Relaxed structures from a DFT study of the reaction O-SiH(NMe2)2* + OH → O-SiH(NMe2)(OH)* + NMe2 (ligand's substitution by a radical; following O-H* + SiH(NMe2)3 → O-SiH(NMe2)2* + HNMe2; the grafted Si is bonded to one O of the surface) on α-cristobalite SiO2(101) with 4.9 single silanols per nm²

They can include metastable forms, forms that only their symmetry keeps from distorting, and reference structures, such as a clean host or a free molecule. Many lattices were held, and may come from another functional. Learned potentials proposed many of the starting structures, and made any amorphous part.

A slab (4 C, 29 H, 2 N, 65 O and 33 Si atoms, net moment 1 μB), relaxed in r2SCAN+rVV10 with the first 40 atoms held:
133
Lattice="12.8567 0 0 -2.0524 12.6918 0 0 0 25" pbc="T T F"
H 7.08 2.814 6
H 3.353 5.987 6
H -0.375 9.16 6
H 8.755 12.333 6
H 1.73 0.184 6.474
H 10.859 3.357 6.474
H 7.132 6.53 6.474
H 3.405 9.703 6.474
O 5.86 1.102 7.332
O 2.133 4.275 7.332
O 11.262 7.448 7.332
O 7.535 10.621 7.332
Si 6.589 2.542 7.355
Si 2.862 5.715 7.355
Si -0.866 8.888 7.355
Si 8.264 12.061 7.355
Si 2.254 0.295 7.843
O 9.267 0.518 7.774
Si 11.383 3.467 7.843
O 5.539 3.691 7.774
Si 7.656 6.64 7.843
O 1.812 6.864 7.774
Si 3.929 9.813 7.843
O 10.941 10.037 7.774
O 0 2.816 7.898
O 9.129 5.989 7.898
O 5.402 9.162 7.898
O 1.675 12.335 7.898
Si 5.232 0.017 8.345
O 2.383 1.84 8.29
Si 1.505 3.19 8.345
O 11.512 5.013 8.29
Si 10.634 6.363 8.345
O 7.785 8.186 8.29
Si 6.907 9.536 8.345
O 4.058 11.358 8.29
O 7.806 2.577 8.414
O 4.078 5.75 8.414
O 0.351 8.923 8.414
O 9.481 12.096 8.414
Si 9.111 1.722 8.846
Si 1.643 8.062 8.844
O 10.408 2.682 8.864
Si 5.379 4.891 8.851
O 6.678 5.853 8.864
O 2.954 9.012 8.87
Si 10.784 11.238 8.852
O -0.772 12.195 8.866
O 5.237 0.634 9.839
O 1.566 3.857 9.808
O 10.649 7.035 9.817
O 6.886 10.138 9.846
O 8.971 1.138 10.346
O 5.23 4.282 10.339
O 1.363 7.451 10.308
O 10.608 10.66 10.352
O 0.186 2.135 11.199
Si 4.654 0.421 11.332
Si 0.93 3.572 11.255
O 9.227 5.396 11.252
Si 10.041 6.792 11.286
Si 6.324 9.979 11.35
O 1.895 11.663 11.408
O 5.54 8.582 11.519
O -0.134 4.738 11.6
O 3.615 1.607 11.683
O 9.038 7.987 11.71
O 5.342 11.214 11.703
Si 9.524 1.402 11.846
O 3.453 6.922 11.788
Si 1.986 7.592 11.792
Si 5.737 4.514 11.86
Si -1.665 10.858 11.854
O -0.204 10.205 12.015
O 10.981 0.758 12.096
O 7.212 3.889 12.111
O 9.653 2.977 12.171
O 5.867 6.084 12.203
O 2.169 9.146 12.187
O -1.537 12.422 12.234
Si 12.537 1.104 12.345
O 5.878 0.54 12.391
O 2.085 3.608 12.378
Si 8.75 4.305 12.352
O 11.238 6.777 12.375
Si 4.894 7.367 12.382
O 7.575 10.082 12.375
Si 1.335 10.515 12.412
Si -0.322 5.877 12.734
O 8.477 0.695 12.849
Si 3.408 2.771 12.805
O 4.701 3.752 12.838
O 0.989 6.823 12.818
Si 8.852 9.181 12.784
Si 5.15 12.4 12.785
O 10.166 10.11 12.861
O -0.095 1.787 13.811
O 8.959 4.918 13.851
O 4.67 7.724 13.93
O 1.468 10.977 13.952
H 0.807 1.732 14.163
H 9.881 4.94 14.15
O -0.695 5.17 14.158
O 3.108 2.166 14.266
H 6.533 2.318 14.255
H -0.32 4.293 14.307
O 8.484 8.606 14.272
O 4.954 11.818 14.27
H 5.226 8.362 14.419
H 8.681 7.681 14.455
H 2.242 10.673 14.469
H 3.883 2.128 14.908
H 6.867 9.523 15.129
C 6.546 2.503 15.328
O 5.928 9.549 15.377
H 6.849 3.55 15.494
Si 5.068 10.925 15.606
H 7.314 1.875 15.805
N 5.252 2.265 15.898
N 3.471 10.456 16.046
H 2.849 12.475 16.12
H 3.755 8.37 16.173
H 2.123 8.93 16.543
H 1.62 11.306 16.587
H 5.718 11.769 16.634
C 3.187 9.16 16.663
C 2.688 11.536 16.658
C 5.218 2.411 17.323
H 5.394 3.464 17.592
H 4.247 2.108 17.719
H 3.416 9.154 17.739
H 2.943 11.684 17.719
H 6.014 1.827 17.808

A slab (4 C, 29 H, 2 N, 65 O and 33 Si atoms, net moment 1 μB), relaxed in r2SCAN+rVV10 with the first 40 atoms held:
133
Lattice="12.8567 0 0 -2.0524 12.6918 0 0 0 25" pbc="T T F"
H 7.08 2.814 6
H 3.353 5.987 6
H -0.375 9.16 6
H 8.755 12.333 6
H 1.73 0.184 6.474
H 10.859 3.357 6.474
H 7.132 6.53 6.474
H 3.405 9.703 6.474
O 5.86 1.102 7.332
O 2.133 4.275 7.332
O 11.262 7.448 7.332
O 7.535 10.621 7.332
Si 6.589 2.542 7.355
Si 2.862 5.715 7.355
Si -0.866 8.888 7.355
Si 8.264 12.061 7.355
Si 2.254 0.295 7.843
O 9.267 0.518 7.774
Si 11.383 3.467 7.843
O 5.539 3.691 7.774
Si 7.656 6.64 7.843
O 1.812 6.864 7.774
Si 3.929 9.813 7.843
O 10.941 10.037 7.774
O 0 2.816 7.898
O 9.129 5.989 7.898
O 5.402 9.162 7.898
O 1.675 12.335 7.898
Si 5.232 0.017 8.345
O 2.383 1.84 8.29
Si 1.505 3.19 8.345
O 11.512 5.013 8.29
Si 10.634 6.363 8.345
O 7.785 8.186 8.29
Si 6.907 9.536 8.345
O 4.058 11.358 8.29
O 7.806 2.577 8.414
O 4.078 5.75 8.414
O 0.351 8.923 8.414
O 9.481 12.096 8.414
Si 9.108 1.721 8.845
Si 10.78 11.239 8.849
O 10.408 2.679 8.864
Si 5.377 4.893 8.858
O 6.682 5.846 8.866
Si 1.647 8.065 8.85
O 2.954 9.016 8.869
O -0.772 12.193 8.866
O 5.287 0.639 9.83
O 1.553 3.83 9.825
O 10.643 6.998 9.83
O 6.916 10.144 9.84
O 8.937 1.13 10.335
O 1.402 7.494 10.341
O 10.569 10.678 10.348
O 5.18 4.334 10.363
O 0.098 2.144 11.206
O 1.801 11.64 11.242
Si 4.634 0.367 11.274
Si 0.885 3.559 11.262
O 9.174 5.376 11.281
Si 9.992 6.773 11.288
O 5.478 8.513 11.335
Si 6.279 9.921 11.306
O 3.592 1.567 11.582
O -0.138 4.755 11.608
O 9.006 7.998 11.644
O 5.284 11.152 11.631
Si 9.427 1.376 11.856
Si 5.661 4.515 11.902
Si 1.924 7.657 11.864
Si -1.758 10.876 11.865
O 3.392 7.01 12.002
O -0.291 10.232 12.034
O 10.891 0.744 12.121
O 7.131 3.885 12.119
O 9.551 2.947 12.199
O 5.765 6.07 12.332
O 2.071 9.21 12.294
O -1.618 12.44 12.26
O 5.774 0.402 12.42
Si 12.439 1.116 12.352
O 2.035 3.537 12.405
Si 8.67 4.292 12.38
O 11.173 6.75 12.393
Si 4.9 7.435 12.408
O 7.463 9.952 12.407
Si 1.245 10.6 12.36
Si 3.367 2.678 12.736
O 8.37 0.633 12.817
O 4.621 3.694 12.843
Si -0.374 5.878 12.755
O 0.899 6.873 12.842
Si 8.802 9.125 12.795
Si 5.079 12.276 12.783
O 10.066 10.129 12.854
O -0.204 1.82 13.815
O 1.423 11.287 13.825
O 8.819 4.882 13.884
O 5.04 8.008 13.916
H 0.704 1.791 14.148
O 3.081 1.901 14.149
H 3.311 0.959 14.151
H -0.465 4.209 14.234
O -0.692 5.145 14.174
H 9.709 5.117 14.18
H 4.491 8.758 14.212
O 4.977 11.594 14.21
O 8.66 8.486 14.277
H 7.871 7.959 14.441
H 2.128 10.867 14.368
H 7.2 11.176 14.619
H 7.308 1.316 15.029
H 5.724 2.131 15.046
O 3.477 10.083 15.243
C 6.419 1.51 15.627
C 7.394 11.475 15.643
H 7.868 12.468 15.641
Si 4.495 11.366 15.805
N 5.772 0.274 16.015
H 3.107 9.6 15.989
H 8.11 10.774 16.091
N 6.171 11.502 16.418
H 3.974 1.216 16.483
H 6.71 2.091 16.514
C 4.657 0.474 16.911
H 2.075 12.227 17.078
H 4.081 10.97 17.237
C 6.426 11.754 17.817
H 4.988 0.858 17.888
H 7.034 12.661 17.93
H 6.991 10.926 18.267
H 5.49 11.867 18.365

A slab (4 C, 29 H, 2 N, 65 O and 33 Si atoms, net moment 1 μB), relaxed in r2SCAN+rVV10 with the first 40 atoms held:
133
Lattice="12.8567 0 0 -2.0524 12.6918 0 0 0 25" pbc="T T F"
H 7.08 2.814 6
H 3.353 5.987 6
H -0.375 9.16 6
H 8.755 12.333 6
H 1.73 0.184 6.474
H 10.859 3.357 6.474
H 7.132 6.53 6.474
H 3.405 9.703 6.474
O 5.86 1.102 7.332
O 2.133 4.275 7.332
O 11.262 7.448 7.332
O 7.535 10.621 7.332
Si 6.589 2.542 7.355
Si 2.862 5.715 7.355
Si -0.866 8.888 7.355
Si 8.264 12.061 7.355
Si 2.254 0.295 7.843
O 9.267 0.518 7.774
Si 11.383 3.467 7.843
O 5.539 3.691 7.774
Si 7.656 6.64 7.843
O 1.812 6.864 7.774
Si 3.929 9.813 7.843
O 10.941 10.037 7.774
O 0 2.816 7.898
O 9.129 5.989 7.898
O 5.402 9.162 7.898
O 1.675 12.335 7.898
Si 5.232 0.017 8.345
O 2.383 1.84 8.29
Si 1.505 3.19 8.345
O 11.512 5.013 8.29
Si 10.634 6.363 8.345
O 7.785 8.186 8.29
Si 6.907 9.536 8.345
O 4.058 11.358 8.29
O 7.806 2.577 8.414
O 4.078 5.75 8.414
O 0.351 8.923 8.414
O 9.481 12.096 8.414
Si 10.779 11.237 8.848
Si 9.109 1.721 8.85
O 10.409 2.677 8.866
Si 5.38 4.895 8.854
O 6.683 5.85 8.865
Si 1.645 8.065 8.851
O 2.955 9.014 8.867
O -0.773 12.191 8.868
O 5.243 0.634 9.831
O 1.557 3.813 9.835
O 10.665 7.011 9.82
O 6.923 10.156 9.84
O 1.395 7.493 10.339
O 10.551 10.65 10.332
O 8.941 1.146 10.352
O 5.205 4.342 10.363
O 0.134 2.11 11.229
O 9.249 5.307 11.218
Si 4.626 0.387 11.297
Si 0.907 3.533 11.28
Si 10.02 6.732 11.266
O 5.493 8.5 11.289
Si 6.303 9.902 11.307
O 1.845 11.638 11.358
O 3.599 1.585 11.634
O -0.132 4.721 11.622
O 8.986 7.914 11.635
O 5.29 11.106 11.685
Si -1.745 10.819 11.841
Si 9.452 1.351 11.876
Si 5.692 4.532 11.898
Si 1.934 7.647 11.857
O 3.406 6.992 11.954
O -0.283 10.157 11.958
O 10.918 0.721 12.117
O 7.169 3.918 12.121
O -1.603 12.379 12.239
O 9.559 2.912 12.274
O 5.791 6.086 12.337
O 2.087 9.192 12.305
O 5.836 0.473 12.367
Si 12.476 1.063 12.359
O 2.046 3.535 12.433
Si 8.716 4.287 12.365
O 11.192 6.737 12.378
Si 4.904 7.434 12.365
O 7.483 9.901 12.417
Si 1.218 10.563 12.412
O 8.417 0.57 12.839
Si 3.395 2.71 12.788
O 4.657 3.721 12.836
Si -0.359 5.862 12.751
O 0.924 6.84 12.836
Si 8.819 9.051 12.779
O 10.072 10.07 12.826
Si 5.078 12.283 12.772
O -0.163 1.724 13.838
O 8.914 4.985 13.827
O 5.001 8.056 13.865
O 1.173 11.133 13.908
H 4.591 8.917 14.006
H 9.83 5.046 14.139
H 0.736 1.65 14.187
O 3.14 2.019 14.232
O -0.728 5.154 14.173
O 4.804 11.62 14.215
H -0.361 4.275 14.328
H 8.428 7.453 14.282
O 8.677 8.384 14.25
H 1.89 11.645 14.348
H 3.814 1.385 14.549
H 6.196 2.081 14.554
H 7.841 11.415 14.574
H 7.564 2.95 15.248
H 9.51 0.305 15.288
O 2.849 12.686 15.328
C 6.709 2.304 15.491
H 6.687 9.392 15.549
C 7.6 11.94 15.509
Si 4.506 12.233 15.74
H 4.392 0.054 16.144
N 7.172 1.089 16.142
H 6.021 2.886 16.124
N 6.402 11.386 16.077
H 8.451 11.794 16.185
C 6.506 10.006 16.444
H 4.104 11.275 16.799
H 5.589 9.674 16.933
H 8.928 1.908 16.994
H 7.369 9.844 17.101
C 8.018 1.36 17.282
H 8.32 0.433 17.774
H 7.493 1.973 18.03

A slab (4 C, 29 H, 2 N, 65 O and 33 Si atoms, net moment 1 μB), relaxed in r2SCAN+rVV10 with the first 40 atoms held:
133
Lattice="12.8567 0 0 -2.0524 12.6918 0 0 0 25" pbc="T T F"
H 7.08 2.814 6
H 3.353 5.987 6
H -0.375 9.16 6
H 8.755 12.333 6
H 1.73 0.184 6.474
H 10.859 3.357 6.474
H 7.132 6.53 6.474
H 3.405 9.703 6.474
O 5.86 1.102 7.332
O 2.133 4.275 7.332
O 11.262 7.448 7.332
O 7.535 10.621 7.332
Si 6.589 2.542 7.355
Si 2.862 5.715 7.355
Si -0.866 8.888 7.355
Si 8.264 12.061 7.355
Si 2.254 0.295 7.843
O 9.267 0.518 7.774
Si 11.383 3.467 7.843
O 5.539 3.691 7.774
Si 7.656 6.64 7.843
O 1.812 6.864 7.774
Si 3.929 9.813 7.843
O 10.941 10.037 7.774
O 0 2.816 7.898
O 9.129 5.989 7.898
O 5.402 9.162 7.898
O 1.675 12.335 7.898
Si 5.232 0.017 8.345
O 2.383 1.84 8.29
Si 1.505 3.19 8.345
O 11.512 5.013 8.29
Si 10.634 6.363 8.345
O 7.785 8.186 8.29
Si 6.907 9.536 8.345
O 4.058 11.358 8.29
O 7.806 2.577 8.414
O 4.078 5.75 8.414
O 0.351 8.923 8.414
O 9.481 12.096 8.414
Si 9.107 1.721 8.845
Si 5.375 4.887 8.85
O 10.408 2.678 8.866
O 6.679 5.843 8.868
Si 1.654 8.069 8.862
O 2.957 9.022 8.864
Si 10.777 11.239 8.85
O -0.772 12.19 8.867
O 5.297 0.664 9.815
O 1.548 3.837 9.821
O 10.647 6.981 9.838
O 6.88 10.174 9.831
O 8.931 1.13 10.336
O 5.158 4.255 10.322
O 10.545 10.68 10.347
O 1.486 7.547 10.386
Si 4.623 0.373 11.242
O 0.095 2.155 11.208
O 1.834 11.625 11.187
Si 0.882 3.572 11.259
O 9.171 5.38 11.316
Si 9.999 6.773 11.301
O 5.511 8.512 11.335
Si 6.286 9.933 11.314
O 3.556 1.55 11.548
O -0.127 4.778 11.609
O 9.021 8.008 11.637
O 5.261 11.122 11.722
Si 5.66 4.447 11.848
Si 9.431 1.372 11.854
Si 1.965 7.722 11.93
Si 11.092 10.873 11.859
O -0.289 10.241 11.98
O 10.893 0.741 12.113
O 7.13 3.811 12.059
O 9.558 2.941 12.209
O 5.779 6.01 12.193
O 3.436 7.107 12.167
Si 12.439 1.117 12.349
Si 1.225 10.659 12.348
O -1.623 12.439 12.254
O 5.768 0.434 12.383
O 2.042 3.549 12.39
Si 8.647 4.269 12.374
O 11.177 6.747 12.41
Si 5.008 7.409 12.422
O 2.058 9.274 12.4
O 7.498 9.997 12.376
Si 3.354 2.658 12.711
O 8.374 0.629 12.822
O 4.631 3.646 12.821
Si -0.35 5.897 12.764
Si 8.801 9.133 12.793
Si 5.057 12.311 12.8
O 0.908 6.909 12.85
O 10.093 10.106 12.868
O 1.283 11.508 13.731
O -0.207 1.822 13.811
O 8.71 4.823 13.899
O 5.423 7.857 13.912
H 3.144 0.892 14.028
H 0.704 1.813 14.139
O 3.067 1.86 14.11
H -0.475 4.207 14.214
O -0.617 5.161 14.19
H 9.533 5.226 14.199
O 8.573 8.465 14.25
O 4.845 11.777 14.29
H 7.684 8.103 14.374
H 5.037 8.634 14.391
H 5.988 1.653 14.474
H 1.922 11.321 14.476
H 7.672 1.782 14.956
C 6.641 1.789 15.339
O 4.596 9.685 15.554
H 6.455 2.761 15.803
Si 4.385 11.368 15.805
H 4.221 0.72 16.073
H 2.458 9.229 16.12
N 2.635 11.338 16.078
N 6.478 0.701 16.266
H 0.935 10.117 16.27
H 0.798 12.329 16.283
H 4.85 9.218 16.354
C 1.851 12.483 16.545
C 1.992 10.105 16.56
H 5.335 11.398 16.958
C 6.599 1.077 17.645
H 1.902 12.608 17.636
H 2.033 10.026 17.657
H 7.588 1.519 17.831
H 5.853 1.842 17.891
H 6.476 0.207 18.292

A slab (2 C, 23 H, 1 N, 65 O and 33 Si atoms), relaxed in r2SCAN+rVV10 with the first 40 atoms held:
124
Lattice="12.8567 0 0 -2.0524 12.6918 0 0 0 25" pbc="T T F"
H 7.08 2.814 6
H 3.353 5.987 6
H -0.375 9.16 6
H 8.755 12.333 6
H 1.73 0.184 6.474
H 10.859 3.357 6.474
H 7.132 6.53 6.474
H 3.405 9.703 6.474
O 5.86 1.102 7.332
O 2.133 4.275 7.332
O 11.262 7.448 7.332
O 7.535 10.621 7.332
Si 6.589 2.542 7.355
Si 2.862 5.715 7.355
Si -0.866 8.888 7.355
Si 8.264 12.061 7.355
Si 2.254 0.295 7.843
O 9.267 0.518 7.774
Si 11.383 3.467 7.843
O 5.539 3.691 7.774
Si 7.656 6.64 7.843
O 1.812 6.864 7.774
Si 3.929 9.813 7.843
O 10.941 10.037 7.774
O 0 2.816 7.898
O 9.129 5.989 7.898
O 5.402 9.162 7.898
O 1.675 12.335 7.898
Si 5.232 0.017 8.345
O 2.383 1.84 8.29
Si 1.505 3.19 8.345
O 11.512 5.013 8.29
Si 10.634 6.363 8.345
O 7.785 8.186 8.29
Si 6.907 9.536 8.345
O 4.058 11.358 8.29
O 7.806 2.577 8.414
O 4.078 5.75 8.414
O 0.351 8.923 8.414
O 9.481 12.096 8.414
Si 9.11 1.723 8.845
O 10.409 2.68 8.863
Si 5.378 4.892 8.856
O 6.68 5.849 8.865
Si 1.649 8.066 8.853
O 2.956 9.016 8.868
Si 10.775 11.237 8.851
O -0.772 12.186 8.867
O 5.278 0.622 9.842
O 1.548 3.827 9.826
O 10.674 7.016 9.817
O 6.906 10.149 9.839
O 8.943 1.151 10.343
O 10.512 10.673 10.34
O 5.19 4.325 10.359
O 1.431 7.497 10.351
O 0.131 2.114 11.217
O 9.166 5.365 11.187
Si 9.985 6.762 11.246
Si 4.614 0.361 11.287
Si 0.89 3.545 11.267
O 5.465 8.535 11.343
Si 6.273 9.942 11.307
O 1.762 11.645 11.254
O 3.596 1.579 11.595
O -0.152 4.733 11.605
O 8.979 7.972 11.587
O 5.294 11.179 11.644
Si 9.436 1.409 11.863
Si 5.664 4.52 11.898
Si 1.9 7.674 11.89
Si 11.049 10.836 11.858
O -0.339 10.185 11.954
O 10.891 0.77 12.131
O 7.146 3.924 12.136
O 3.374 7.052 12.096
O 9.567 2.98 12.212
Si 8.69 4.328 12.343
O 5.757 6.085 12.298
O 2.021 9.227 12.324
O -1.659 12.392 12.276
O 5.752 0.38 12.441
Si 12.449 1.098 12.369
O 2.046 3.559 12.401
O 11.137 6.728 12.38
Si 4.9 7.45 12.409
O 7.454 9.955 12.409
Si 1.168 10.605 12.354
Si -0.403 5.86 12.742
O 8.353 0.692 12.813
Si 3.368 2.691 12.751
O 4.629 3.704 12.841
O 0.862 6.864 12.834
Si 8.757 9.068 12.762
Si 5.093 12.315 12.782
O 10.038 10.054 12.85
O -0.169 1.806 13.821
O 8.924 5.028 13.8
O 1.242 11.306 13.812
O 4.981 8.073 13.921
H 9.833 4.984 14.136
H 0.733 1.743 14.167
O 3.048 1.942 14.165
O -0.76 5.131 14.156
O 8.421 8.319 14.165
O 5.058 11.642 14.237
H 3.408 1.049 14.275
H -0.432 4.231 14.278
H 8.704 7.4 14.253
H 5.872 8.229 14.267
H 1.829 10.847 14.449
H 3.554 9.253 14.915
O 3.169 10.052 15.31
H 6.772 1.313 15.382
Si 4.252 11.26 15.593
H 5.193 1.981 15.81
C 5.948 1.239 16.095
N 3.318 12.593 16.085
H 5.281 10.774 16.537
H 3.454 0.453 16.757
H 1.81 11.438 16.994
C 2.212 12.453 17.021
H 6.332 1.514 17.089
H 2.515 12.678 18.054

A slab (2 C, 23 H, 1 N, 65 O and 33 Si atoms), relaxed in r2SCAN+rVV10 with the first 40 atoms held:
124
Lattice="12.8567 0 0 -2.0524 12.6918 0 0 0 25" pbc="T T F"
H 7.08 2.814 6
H 3.353 5.987 6
H -0.375 9.16 6
H 8.755 12.333 6
H 1.73 0.184 6.474
H 10.859 3.357 6.474
H 7.132 6.53 6.474
H 3.405 9.703 6.474
O 5.86 1.102 7.332
O 2.133 4.275 7.332
O 11.262 7.448 7.332
O 7.535 10.621 7.332
Si 6.589 2.542 7.355
Si 2.862 5.715 7.355
Si -0.866 8.888 7.355
Si 8.264 12.061 7.355
Si 2.254 0.295 7.843
O 9.267 0.518 7.774
Si 11.383 3.467 7.843
O 5.539 3.691 7.774
Si 7.656 6.64 7.843
O 1.812 6.864 7.774
Si 3.929 9.813 7.843
O 10.941 10.037 7.774
O 0 2.816 7.898
O 9.129 5.989 7.898
O 5.402 9.162 7.898
O 1.675 12.335 7.898
Si 5.232 0.017 8.345
O 2.383 1.84 8.29
Si 1.505 3.19 8.345
O 11.512 5.013 8.29
Si 10.634 6.363 8.345
O 7.785 8.186 8.29
Si 6.907 9.536 8.345
O 4.058 11.358 8.29
O 7.806 2.577 8.414
O 4.078 5.75 8.414
O 0.351 8.923 8.414
O 9.481 12.096 8.414
Si 9.108 1.722 8.847
O 10.408 2.679 8.864
Si 5.376 4.887 8.851
O 6.677 5.848 8.867
Si 1.653 8.07 8.865
O 2.959 9.019 8.864
Si 10.776 11.238 8.852
O -0.773 12.189 8.867
O 5.283 0.643 9.83
O 1.522 3.848 9.815
O 10.663 7.008 9.822
O 6.896 10.167 9.831
O 8.931 1.148 10.345
O 5.177 4.258 10.329
O 10.529 10.674 10.345
O 1.483 7.559 10.395
O 0.068 2.176 11.222
O 9.131 5.388 11.211
Si 9.96 6.78 11.249
O 1.761 11.657 11.219
Si 4.587 0.386 11.258
Si 0.846 3.599 11.252
O 5.444 8.552 11.317
Si 6.242 9.965 11.29
O 3.553 1.6 11.536
O -0.17 4.808 11.586
O 8.963 8.008 11.566
O 5.25 11.192 11.63
Si 9.398 1.409 11.873
Si 5.632 4.479 11.867
Si 11.036 10.877 11.87
Si 1.9 7.767 11.954
O -0.35 10.251 12.031
O 7.116 3.908 12.143
O 10.856 0.785 12.159
O 9.531 2.983 12.211
O 5.72 6.059 12.173
O 3.371 7.158 12.241
O -1.692 12.443 12.254
O 5.713 0.417 12.426
Si 12.411 1.143 12.372
O 2.019 3.615 12.367
Si 8.657 4.331 12.353
O 11.103 6.768 12.395
Si 4.943 7.449 12.395
O 1.991 9.317 12.407
O 7.422 9.987 12.395
Si 1.157 10.706 12.401
Si 3.31 2.697 12.703
Si -0.419 5.918 12.742
Si 8.731 9.107 12.735
O 8.315 0.68 12.819
O 4.592 3.685 12.828
O 0.833 6.934 12.846
O 10.008 10.092 12.849
Si 5.037 12.322 12.774
O -0.189 1.843 13.825
O 8.888 5.016 13.816
O 1.167 11.563 13.77
O 5.286 7.976 13.906
H 3.07 0.935 14.032
H 0.732 1.82 14.13
O 2.929 1.898 14.074
H 9.798 4.971 14.149
O -0.768 5.171 14.149
H 6.229 8.072 14.127
O 8.353 8.343 14.129
O 4.928 11.642 14.222
H -0.421 4.279 14.275
H 8.745 7.474 14.279
H 1.876 11.626 14.49
H 4.203 8.882 14.892
H 5.718 1.129 15.259
O 3.635 9.537 15.344
Si 4.218 11.026 15.548
N 2.808 11.988 15.88
C 5.138 0.725 16.091
H 4.201 1.283 16.145
H 5.221 11.113 16.631
H 1.709 10.41 16.74
C 1.899 11.469 16.912
H 0.947 12.006 16.86
H 5.693 0.897 17.024
H 2.308 11.599 17.924

A slab (2 C, 23 H, 1 N, 65 O and 33 Si atoms), relaxed in r2SCAN+rVV10 with the first 40 atoms held:
124
Lattice="12.8567 0 0 -2.0524 12.6918 0 0 0 25" pbc="T T F"
H 7.08 2.814 6
H 3.353 5.987 6
H -0.375 9.16 6
H 8.755 12.333 6
H 1.73 0.184 6.474
H 10.859 3.357 6.474
H 7.132 6.53 6.474
H 3.405 9.703 6.474
O 5.86 1.102 7.332
O 2.133 4.275 7.332
O 11.262 7.448 7.332
O 7.535 10.621 7.332
Si 6.589 2.542 7.355
Si 2.862 5.715 7.355
Si -0.866 8.888 7.355
Si 8.264 12.061 7.355
Si 2.254 0.295 7.843
O 9.267 0.518 7.774
Si 11.383 3.467 7.843
O 5.539 3.691 7.774
Si 7.656 6.64 7.843
O 1.812 6.864 7.774
Si 3.929 9.813 7.843
O 10.941 10.037 7.774
O 0 2.816 7.898
O 9.129 5.989 7.898
O 5.402 9.162 7.898
O 1.675 12.335 7.898
Si 5.232 0.017 8.345
O 2.383 1.84 8.29
Si 1.505 3.19 8.345
O 11.512 5.013 8.29
Si 10.634 6.363 8.345
O 7.785 8.186 8.29
Si 6.907 9.536 8.345
O 4.058 11.358 8.29
O 7.806 2.577 8.414
O 4.078 5.75 8.414
O 0.351 8.923 8.414
O 9.481 12.096 8.414
Si 10.776 11.239 8.847
Si 9.11 1.722 8.851
O 10.41 2.679 8.864
Si 5.379 4.891 8.853
O 6.68 5.85 8.863
Si 1.65 8.063 8.852
O 2.951 9.023 8.869
O -0.77 12.185 8.87
O 5.209 0.623 9.838
O 1.558 3.849 9.814
O 10.689 7.023 9.813
O 6.897 10.174 9.833
O 5.209 4.3 10.347
O 1.45 7.469 10.342
O 10.528 10.666 10.336
O 8.958 1.155 10.356
O 0.227 2.107 11.226
O 9.237 5.342 11.189
Si 10.023 6.755 11.25
Si 4.656 0.454 11.341
Si 0.925 3.568 11.265
O 5.487 8.553 11.33
Si 6.293 9.956 11.315
O 1.852 11.717 11.502
O -0.155 4.722 11.602
O 9.003 7.952 11.597
O 3.627 1.648 11.682
O 5.31 11.174 11.714
Si 11.088 10.823 11.842
Si 9.501 1.386 11.868
Si 5.721 4.536 11.868
Si 1.959 7.631 11.871
O -0.295 10.162 11.925
O 10.975 0.772 12.089
O 7.194 3.912 12.1
O 3.436 7.019 12.06
O 9.608 2.955 12.238
O 5.853 6.107 12.206
Si 8.736 4.309 12.339
O 2.063 9.192 12.285
O -1.594 12.372 12.27
O 5.907 0.566 12.351
Si 12.528 1.089 12.365
O 2.081 3.649 12.39
O 11.186 6.75 12.376
Si 4.96 7.443 12.393
O 7.504 9.962 12.389
Si 1.201 10.546 12.389
Si -0.369 5.859 12.738
Si 3.398 2.802 12.806
O 0.919 6.835 12.827
Si 8.794 9.064 12.757
O 10.091 10.037 12.845
Si 5.129 12.362 12.8
O 8.488 0.619 12.856
O 4.683 3.785 12.854
O -0.103 1.774 13.827
O 8.95 5.017 13.796
O 5.044 8.002 13.908
O 1.193 11.08 13.945
H 9.854 4.972 14.143
H 0.807 1.763 14.163
O 3.033 2.168 14.249
O -0.741 5.153 14.159
H 8.702 7.401 14.249
O 8.474 8.336 14.174
H -0.358 4.284 14.332
H 5.91 8.243 14.257
O 4.835 11.777 14.274
H 0.784 10.488 14.585
H 3.671 1.564 14.689
H 7.005 3.127 14.714
H 2.15 12.236 14.838
O 4.696 0.249 15.305
H 9.077 1.747 15.36
H 5.464 2.659 15.453
C 6.542 2.688 15.609
Si 4.229 12.586 15.584
N 7.06 1.363 15.888
C 8.48 1.356 16.197
H 8.827 0.338 16.402
H 6.743 3.361 16.452
H 4.403 11.629 16.69
H 8.688 1.969 17.083
